Calculated properties

r2SCAN predicts that Ge6 Pt11 [P-4m2] has a volume of 17 Å³/atom. r2SCAN+rVV10 gives Mg3 O12 Si4 [P-1] a volume of 12 Å³/atom. r2SCAN predicts that NaHf2N3 [P-3m1] has a volume of 13 Å³/atom. r2SCAN predicts that Ga1 Ge2 Hf2 Zn1 [Immm] has a volume of 17 Å³/atom. HSE06 gives Al15Ti8IrO40 [Pm] a volume of 10 Å³/atom. r2SCAN+rVV10 gives Ta3MoS8 [Cm] a volume of 19 Å³/atom. r2SCAN+rVV10 gives Br1 Cl2 In1 [Fddd] a volume of 28 Å³/atom. r2SCAN predicts that TaPd10Cu4 [C2/m] has a volume of 14 Å³/atom. r2SCAN gives Ni1 Pt2 Sn6 [I4/mmm] a volume of 22 Å³/atom. r2SCAN gives Rb4Sc14Se14S7 [C2/m] a volume of 25 Å³/atom. r2SCAN+rVV10 predicts that Bi1 Sc1 Zr1 [I4/mmm] has a volume of 24 Å³/atom. HSE06 gives Cu1 Ga1 S1 Te1 [Cc] a volume of 23 Å³/atom. r2SCAN gives Cd1 Cu2 Ge1 O4 [I-42m] a volume of 13 Å³/atom. r2SCAN+rVV10 predicts that Bi2 Mn4 O17 [P-1] has a volume of 14 Å³/atom. r2SCAN+rVV10 predicts that Cs2 Pt1 Te2 [C2/m] has a volume of 38 Å³/atom. r2SCAN predicts that C3 In2 Mn6 [P42/m] has a volume of 13 Å³/atom. r2SCAN predicts that C4 Nb5 [I4/m] has a volume of 12 Å³/atom. r2SCAN+rVV10 predicts that Al2 Cs1 Li1 S2 Te2 [C2/m] has a volume of 30 Å³/atom. r2SCAN+rVV10 predicts that F2 K1 Na1 [P63/mmc] has a volume of 15 Å³/atom. r2SCAN+rVV10 gives C5 Cs1 [Cmmm] a volume of 13 Å³/atom. r2SCAN+rVV10 gives Al3 In1 Te6 [P32] a volume of 33 Å³/atom. HSE06+D3 gives H1 In1 O1 S1 [Cmc21] a volume of 14 Å³/atom. r2SCAN gives Al12 Hf35 N25 [C2/m] a volume of 14 Å³/atom. r2SCAN+rVV10 predicts that Ac4 Si3 [I-43d] has a volume of 33 Å³/atom.